First-principles data

compound	symmetry	case	method	remark	result	measured
CoRh2Zn	Fm-3m	-	r2SCAN	-	formation energy with respect to competing phases 8 meV/atom; Fermi-level density of states 0.80 per eV per atom	-
Rb2AgScF6	R-3	-	r²SCAN+rVV10	-	enthalpy of formation -3.2 eV atom⁻¹	-
BiI2Cl	Immm	-	r²SCAN+rVV10	-	total magnetic moment per atom 0.0 Bohr magnetons per atom	-
YPd2B2C	I4/mmm	-	r2SCAN	-	total magnetic moment per atom 0.0 Bohr magnetons per atom	-
Ag3CuBr4	Pm-3m	-	r²SCAN+rVV10	-	crystallographic density Dx 6.50 g/cm3; formation energy with respect to competing phases 76 meV/atom; crystal binding energy relative to isolated atoms 2.79 eV atom⁻¹	-
TlPbSnTe3	P3m1	-	anisotropic Eliashberg theory in PBEsol	-	superconducting transition temperature from anisotropic Eliashberg theory 3.8 K	-
Ba3InN	C2/m	-	r2SCAN	-	current spin polarization P (majority minus minority) 0.0 %; minimum plasma energy ħω_p over all directions 0.74 eV; plasma frequency maximized over polarization directions 2.07 eV; product of bulk resistivity and electron mean free path 66.0 10⁻¹⁶ Ω m²; best-axis resistivity scaling figure of merit ρ0 × λ 33.1 10⁻¹⁶ Ω m²; resistivity–mean free path product along the least favorable axis 223.7 10⁻¹⁶ Ω m²	-
AgMgInTe3	Cm	-	r²SCAN+rVV10	-	me* 0.14 m_e	-
Sc2PCl2	P-3m1	-	rev-vdW-DF2	-	crystallographic density Dx 3.02 g/cm3; Fermi-level density of states 0.29 per eV per atom	-
RbNbOBr4	C2	-	r²SCAN+rVV10	-	total magnetic moment per atom 0.0 Bohr magnetons per atom	-
NaYb3N	P63/mmc	-	r²SCAN+rVV10	the magnetic order is undecided	largest atomic magnetic moment 0.12 μB; saturation magnetic polarisation Js 0.03 T; magnitude of the spin polarisation P at the Fermi energy 49 %; lowest energy among non-FM spin configurations, referenced to FM 3 meV per magnetic atom	-
TeO2	Fdd2	-	r2SCAN	-	total magnetic moment per atom 0.0 Bohr magnetons per atom	-
AuGaSn	P213	-	r²SCAN+rVV10	-	spectral width of the hyperbolic region 0.00 eV; C* value in CIELAB colour space 2; L* 89; CIELAB a* 1; b* color value (+ yellow, − blue) -2; minimum principal-axis plasma energy ħω_p,min 6.56 eV	-
WTeBr4	I4	-	r²SCAN+rVV10	-	crystallographic density Dx 5.32 g/cm3; formation energy with respect to competing phases 75 meV/atom; crystal binding energy relative to isolated atoms 3.19 eV atom⁻¹	-
PdO2	P6_3mc	-	r²SCAN+rVV10	-	crystallographic density Dx 6.82 g/cm3; crystal binding energy relative to isolated atoms 3.85 eV atom⁻¹	PdO2 (rutile, P42/mnm): density = 7.44 g/cm³ (powder, pycnometric)
Mn4Se3S	R-3m	-	r²SCAN+rVV10	-	DOS effective mass of electrons mde 3.28 m_e; electron effective mass in the lightest direction 1.19 m_e; largest principal value of the conduction-band effective mass tensor 2.71 m_e; CB to CB+1 separation ΔE at the CBM k-point 0.11 eV; DOS effective mass md* for holes 0.82 m_e; smallest principal effective mass of holes 0.31 m_e	-
La2Ti2O7	Cmc2_1	-	r2SCAN	-	crystallographic density Dx 5.78 g/cm3; crystal binding energy relative to isolated atoms 7.01 eV atom⁻¹	La2Ti2O7 (P21): density = 5.6 g/cm³
NaMnO4	I4_1/a	-	r2SCAN	-	high-frequency dielectric constant ε∞ 3.30; lowest optic-mode frequency ω_opt,min 85 1/cm; top of the phonon spectrum at Γ with the LO–TO correction applied 1013 1/cm; vibrational frequency of sodium moving in phase with its own copies 135 1/cm	-
BaNi2Sb2	I4/mmm	-	PBEsol	-	enthalpy of formation -0.6 eV atom⁻¹	-
LiSnSb	F-43m	-	r2SCAN	-	crystallographic density Dx 5.68 g/cm3; formation energy with respect to competing phases 131 meV/atom; crystal binding energy relative to isolated atoms 2.67 eV atom⁻¹; Fermi-level density of states 0.08 per eV per atom	-
Sr3GeO	Pnma	-	r²SCAN+rVV10	-	calculated bandgap 0.6 eV	-
LaBiO2Te	Cmcm	-	r²SCAN+rVV10	without LO-TO splitting	ω_max(Γ) 482 1/cm	-
CuFe3O6	C2/m	-	r²SCAN+U	-	enthalpy of formation -1.3 eV atom⁻¹	-
CrTiO5	P4/n	start: r²SCAN	GW (G₀W₀@r²SCAN)	-	calculated bandgap 2.9 eV	-